| Compound | Case | Functional | Remark | Binding energy (positive if bound) relative to interstitial F 8.0 Å into the Si (Fermi level at the VBM of Si) [eV] | Binding energy (positive if bound) relative to interstitial F 8.0 Å into the Si (Fermi level at mid-gap of Si) [eV] | Binding energy (positive if bound) relative to interstitial F 8.0 Å into the Si (Fermi level at the CBM of Si) [eV] |
|---|---|---|---|---|---|---|
| trivalent silicon center (three Si-Si back bonds) plus added fluorine near the (001) Si/HfSiO<sub>4</sub> boundary | 0.7 Å deep in Si, interface 1, top HfSiO<sub>4</sub>/Si(001) interface | HSE06 | one site in one model; the site was built around H, so may be tight; a lower structure may be missing; not checked against measurements | 2.19 | 2.87 | 2.65 |